First-principles data

## KAgNpS3 [Cmcm]
DFT-r2SCAN results
elastic modulus c$_{11}$: 92.3 GPa
elastic modulus c$_{12}$: 16.8 GPa
elastic modulus c$_{13}$: 15.1 GPa
elastic modulus c$_{22}$: 36.6 GPa
elastic modulus c$_{23}$: 12.9 GPa
elastic modulus c$_{33}$: 114 GPa

## monoclinic intermetallic La$_3$Zn$_3$Al [C2/m, monoclinic]
DFT-r2SCAN results
elastic modulus c$_{46}$: 2.4 GPa

## orthorhombic intermetallic MgHfZnSn [Pmmm, orthorhombic]
DFT-r2SCAN results
elastic modulus c$_{11}$: 167 GPa
elastic modulus c$_{12}$: 71.3 GPa
elastic modulus c$_{13}$: 53.9 GPa
elastic modulus c$_{22}$: 156 GPa
elastic modulus c$_{23}$: 40.6 GPa
elastic modulus c$_{33}$: 147 GPa

## monoclinic ZnNiGe$_2$O$_6$ [C2/c, monoclinic]
r²SCAN+U results
elastic modulus c$_{46}$: 21.2 GPa

## monoclinic intermetallic La$_4$Ni$_2$Sn$_5$ [C2/m, monoclinic]
DFT-r2SCAN results
elastic modulus c$_{11}$: 99.6 GPa
elastic modulus c$_{12}$: 38.1 GPa
elastic modulus c$_{13}$: 47.2 GPa
elastic modulus c$_{22}$: 116 GPa
elastic modulus c$_{23}$: 57.5 GPa
elastic modulus c$_{33}$: 114 GPa

## monoclinic Ba$_3$SrMg$_4$F$_{16}$ (barium strontium magnesium fluoride) [Cm, monoclinic]
DFT-r2SCAN results
elastic modulus c$_{44}$: 49.0 GPa
elastic modulus c$_{55}$: 31.7 GPa
elastic modulus c$_{66}$: 39.6 GPa
elastic modulus c$_{15}$: -5.3 GPa
elastic modulus c$_{25}$: -15.3 GPa
elastic modulus c$_{35}$: -4.6 GPa

## orthorhombic C$_4$H$_4$BaO$_6$ [P2$_1$2$_1$2$_1$, orthorhombic]
r²SCAN+rVV10 results
elastic modulus c$_{44}$: 21.9 GPa
elastic modulus c$_{55}$: 15.1 GPa
elastic modulus c$_{66}$: 41.5 GPa

## monoclinic intermetallic La$_2$ZnIn$_2$ [C2/m, monoclinic]
DFT-r2SCAN results
elastic modulus c$_{44}$: 46.2 GPa
elastic modulus c$_{55}$: 22.2 GPa
elastic modulus c$_{66}$: 32.3 GPa
elastic modulus c$_{15}$: -0.1 GPa
elastic modulus c$_{25}$: 2.6 GPa
elastic modulus c$_{35}$: 3.3 GPa

## triclinic C$_{18}$H$_{36}$La$_2$O$_{18}$S$_6$ [P$\bar{1}$, triclinic]
r²SCAN+rVV10 results
elastic modulus c$_{44}$: 17.3 GPa
elastic modulus c$_{55}$: 6.5 GPa
elastic modulus c$_{66}$: 11.3 GPa
elastic modulus c$_{14}$: 2.7 GPa
elastic modulus c$_{15}$: -1.2 GPa
elastic modulus c$_{16}$: -2.0 GPa

## Y3Au4Al7 [C2/m]
DFT-r2SCAN results
elastic modulus c$_{46}$: -5.4 GPa

## C14H28N4O18S2V2 [P-1]
r²SCAN+rVV10 results
elastic modulus c$_{24}$: 0.2 GPa
elastic modulus c$_{25}$: 5.7 GPa
elastic modulus c$_{26}$: 3.3 GPa
elastic modulus c$_{34}$: 0.4 GPa
elastic modulus c$_{35}$: 3.1 GPa
elastic modulus c$_{36}$: 5.8 GPa

## triclinic SrMo(PO$_4$)$_2$ [P$\bar{1}$, triclinic]
r²SCAN+U results
elastic modulus c$_{45}$: -0.4 GPa
elastic modulus c$_{46}$: 10.6 GPa
elastic modulus c$_{56}$: 0.3 GPa

## monoclinic Cr$_5$C$_2$ (chromium carbide) [C2/c, monoclinic]
DFT-r2SCAN results
elastic modulus c$_{46}$: -22.2 GPa

## triclinic Rb$_2$Rh(NO$_3$)$_5$·H$_2$O [P$\bar{1}$, triclinic]
DFT-r2SCAN results
elastic modulus c$_{24}$: -2.3 GPa
elastic modulus c$_{25}$: -0.8 GPa
elastic modulus c$_{26}$: 0.6 GPa
elastic modulus c$_{34}$: -4.6 GPa
elastic modulus c$_{35}$: -2.9 GPa
elastic modulus c$_{36}$: -0.5 GPa

## orthorhombic intermetallic CaCuAl [Pnma, orthorhombic]
DFT-r2SCAN results
elastic modulus c$_{11}$: 105 GPa
elastic modulus c$_{12}$: 29.5 GPa
elastic modulus c$_{13}$: 47.5 GPa
elastic modulus c$_{22}$: 119 GPa
elastic modulus c$_{23}$: 48.2 GPa
elastic modulus c$_{33}$: 81.3 GPa

## MnCr2TeO8 [Cmmm]
r²SCAN+U results
elastic modulus c$_{11}$: 540 GPa
elastic modulus c$_{12}$: 20.5 GPa
elastic modulus c$_{13}$: 159 GPa
elastic modulus c$_{22}$: 413 GPa
elastic modulus c$_{23}$: 126 GPa
elastic modulus c$_{33}$: 476 GPa

## triclinic C$_{12}$H$_{18}$N$_8$O$_6$ [P$\bar{1}$, triclinic]
r²SCAN+rVV10 results
elastic modulus c$_{45}$: 0.4 GPa
elastic modulus c$_{46}$: -0.4 GPa
elastic modulus c$_{56}$: -0.9 GPa

## monoclinic La$_3$Te$_2$S [C2/m, monoclinic]
r²SCAN+rVV10 results
elastic modulus c$_{11}$: 106 GPa
elastic modulus c$_{12}$: 37.6 GPa
elastic modulus c$_{13}$: 53.2 GPa
elastic modulus c$_{22}$: 107 GPa
elastic modulus c$_{23}$: 53.4 GPa
elastic modulus c$_{33}$: 92.0 GPa

## orthorhombic La$_3$GeP [Pmmn, orthorhombic]
r²SCAN+rVV10 results
elastic modulus c$_{44}$: 14.2 GPa
elastic modulus c$_{55}$: 36.9 GPa
elastic modulus c$_{66}$: 32.5 GPa

## rhombohedral CuCoO$_3$ (copper cobalt oxide) [R$\bar{3}$, rhombohedral]
r²SCAN+U results
elastic modulus c$_{11}$: 394 GPa
elastic modulus c$_{12}$: 152 GPa
elastic modulus c$_{13}$: 155 GPa
elastic modulus c$_{33}$: 338 GPa
elastic modulus c$_{44}$: 136 GPa
elastic modulus c$_{14}$: -7.7 GPa

## La2RhRuO8 [P-1]
DFT-r2SCAN results
elastic modulus c$_{24}$: -3.1 GPa
elastic modulus c$_{25}$: -1.4 GPa
elastic modulus c$_{26}$: -24.4 GPa
elastic modulus c$_{34}$: 7.6 GPa
elastic modulus c$_{35}$: 19.6 GPa
elastic modulus c$_{36}$: 11.0 GPa

## orthorhombic intermetallic Sr$_3$Pd$_2$Sn$_7$ [Cmmm, orthorhombic]
DFT-r2SCAN results
elastic modulus c$_{11}$: 90.6 GPa
elastic modulus c$_{12}$: 45.6 GPa
elastic modulus c$_{13}$: 34.6 GPa
elastic modulus c$_{22}$: 101 GPa
elastic modulus c$_{23}$: 36.3 GPa
elastic modulus c$_{33}$: 80.8 GPa

## hexagonal ScCo$_3$Si$_2$ (scandium cobalt silicide) [P6/mmm, hexagonal]
DFT-r2SCAN results
elastic modulus c$_{11}$: 340 GPa
elastic modulus c$_{12}$: 73.9 GPa
elastic modulus c$_{13}$: 136 GPa
elastic modulus c$_{33}$: 409 GPa
elastic modulus c$_{44}$: 133 GPa

## orthorhombic intermetallic ZrRh [Cmcm, orthorhombic]
DFT-r2SCAN results
elastic modulus c$_{44}$: 91.7 GPa
elastic modulus c$_{55}$: 68.1 GPa
elastic modulus c$_{66}$: 43.7 GPa